Compound; Symmetry; System; Method; Remark; Result
m-hafnium(IV) oxide; -; titanium-nitrogen pair (Ti_Hf–N_O), lowest-energy structure taken separately for each charge; DD-r2SCAN; "the supercell may bias an open shell's anisotropy; not checked against measurements"; "slope of the formation energy with tensile biaxial strain in the (001) plane (charge +2, Fermi level at the valence band top) 100 meV/%; slope of the formation energy with tensile strain under uniaxial stress along [100] (charge +2, Fermi level at the valence band top) 61 meV/%"
monoclinic zirconium(IV) oxide; -; substitutional selenium impurity at the oxygen site, lowest-energy structure taken separately for each charge; DD-r2SCAN; "the supercell may bias an open shell's anisotropy; not checked against measurements"; "slope of the formation energy with tensile biaxial strain in the (001) plane (charge -1, Fermi level at the valence band top) -373 meV/%; slope of the formation energy with tensile strain under uniaxial stress along [100] (charge -1, Fermi level at the valence band top) -68 meV/%"
α-aluminum(III) oxide; -; nickel at an interstitial site, lowest-energy structure taken separately for each charge; DD-r2SCAN; "the supercell may bias an open shell's anisotropy; not checked against measurements"; "slope of the formation energy with tensile biaxial strain in the (001) plane (charge +2, Fermi level at the valence band top) 31 meV/%; slope of the formation energy with tensile strain under uniaxial stress along [100] (charge +2, Fermi level at the valence band top) 11 meV/%"
beta-trisilicon tetranitride; -; substitutional niobium impurity at the silicon site, lowest-energy structure taken separately for each charge; HSE06; "the supercell may bias an open shell's anisotropy; not checked against measurements"; "slope of the formation energy with tensile biaxial strain in the (001) plane (charge 0) -190 meV/%; slope of the formation energy with tensile strain under uniaxial stress along [100] (charge 0, minimum over orientations) -106 meV/%; slope of the formation energy with tensile strain under uniaxial stress along [100] (charge 0, maximum over orientations) -9 meV/%"
indium gallium zinc oxide (InGaZnO4); P2/m; hydrogen-vacancy pair (H_i–V_In), ordered cation distribution, stable (not metastable) configuration for each charge state; HSE06; "the supercell may bias an open shell's anisotropy; not checked against measurements"; "slope of the formation energy with tensile biaxial strain in the (001) plane (charge -1, Fermi level at the valence band top) -2 meV/%; slope of the formation energy with tensile strain under uniaxial stress along [100] (charge -1, Fermi level at the valence band top) 27 meV/%"
β-Ga2O3; C2/m; W on Ga's site, in its lowest form at each charge; r2SCAN; "the supercell may bias an open shell's anisotropy; not checked against measurements"; "slope of the formation energy with tensile biaxial strain in the (001) plane (charge +1, Fermi level at the valence band top) -94 meV/%; slope of the formation energy with tensile strain under uniaxial stress along [100] (charge +1, Fermi level at the valence band top) -3 meV/%"
hafnium zirconate (HfZrO4); Pc; vacancy-gallium pair (V_O–Ga_Hf), ordered alloy, lowest-energy configuration for each charge state; HSE06; "the supercell may bias an open shell's anisotropy; not checked against measurements"; "slope of the formation energy with tensile biaxial strain in the (001) plane (charge +2, Fermi level at the valence band top) 90 meV/%; slope of the formation energy with tensile strain under uniaxial stress along [100] (charge +2, Fermi level at the valence band top) -5 meV/%"
anatase TiO2; I41/amd; Fe on Ti's site, in its lowest form at each charge; r2SCAN; "the supercell may bias an open shell's anisotropy; not checked against measurements"; "slope of the formation energy with tensile biaxial strain in the (001) plane (charge -1, Fermi level at the valence band top) -54 meV/%; slope of the formation energy with tensile strain under uniaxial stress along [100] (charge -1, Fermi level at the valence band top) -22 meV/%"
rutile tin(IV) oxide; -; substitutional aluminum impurity at the tin site, lowest-energy structure taken separately for each charge; DD-r2SCAN; "the supercell may bias an open shell's anisotropy; not checked against measurements"; "slope of the formation energy with tensile biaxial strain in the (001) plane (charge +1, Fermi level at the valence band top) 61 meV/%; slope of the formation energy with tensile strain under uniaxial stress along [100] (charge +1, Fermi level at the valence band top, minimum over orientations) 9 meV/%; slope of the formation energy with tensile strain under uniaxial stress along [100] (charge +1, Fermi level at the valence band top, maximum over orientations) 15 meV/%"
alpha-quartz silicon(IV) oxide; P3221; copper-boron pair (Cu_i–B_Si), lowest-energy structure taken separately for each charge; HSE06; "the supercell may bias an open shell's anisotropy; not checked against measurements"; "slope of the formation energy with tensile biaxial strain in the (001) plane (charge +1, Fermi level at the valence band top) 17 meV/%; slope of the formation energy with tensile strain under uniaxial stress along [100] (charge +1, Fermi level at the valence band top, minimum over orientations) -15 meV/%; slope of the formation energy with tensile strain under uniaxial stress along [100] (charge +1, Fermi level at the valence band top, maximum over orientations) 25 meV/%"
MgO; Fm-3m; N on O's site next to a vacancy of Mg, in its lowest form at each charge; DD-r2SCAN; "the supercell may bias an open shell's anisotropy; not checked against measurements"; "slope of the formation energy with tensile biaxial strain in the (001) plane (charge -2, Fermi level at the valence band top, minimum over orientations) -141 meV/%; slope of the formation energy with tensile biaxial strain in the (001) plane (charge -2, Fermi level at the valence band top, maximum over orientations) -101 meV/%; slope of the formation energy with tensile strain under uniaxial stress along [110] (charge -2, Fermi level at the valence band top, minimum over orientations) -66 meV/%; slope of the formation energy with tensile strain under uniaxial stress along [110] (charge -2, Fermi level at the valence band top, maximum over orientations) -47 meV/%"
c-diindium trioxide; -; substitutional vanadium impurity at the indium site, lowest-energy structure taken separately for each charge; DD-r2SCAN; "the supercell may bias an open shell's anisotropy; not checked against measurements"; "slope of the formation energy with tensile biaxial strain in the (001) plane (charge +1, Fermi level at the valence band top, minimum over orientations) 79 meV/%; slope of the formation energy with tensile biaxial strain in the (001) plane (charge +1, Fermi level at the valence band top, maximum over orientations) 108 meV/%; slope of the formation energy with tensile strain under uniaxial stress along [110] (charge +1, Fermi level at the valence band top, minimum over orientations) 17 meV/%; slope of the formation energy with tensile strain under uniaxial stress along [110] (charge +1, Fermi level at the valence band top, maximum over orientations) 37 meV/%"